Simulation summary

compound	space group	case	theory	remark	surface energy γ [J/m^2]
(111)-oriented half-Heusler titanium nickel tin surface	F-43m	nonmagnetic calculation	r2SCAN	-	1.86
(101)-oriented CoZnS2 surface	P-4m2	-	r2SCAN	may be polar	1.02